With r2SCAN+rVV10, we obtain for a shorted capacitor of wurtzite ZnO (0001) between Pt(111) electrodes (8 cation planes thick, fcc Pt strained to fit the film, abrupt single-domain model, at the interface that the polarization points toward) (remark: not checked against measurements) a surface density of contacts between the film's Zn and the electrode's Pt of 25.9 per nm², a closest Zn(film)···Pt(electrode) contact of 2.54 Å and an average Zn(film)–Pt(electrode) bond length of 2.72 Å.